1. Ti6O11 (space group P-1): HSE06 hybrid DFT theoretical energy gap 0.77 eV
2. Sr4HfZr3O12 (space group P-1): HSE06 hybrid DFT theoretical energy gap 5.40 eV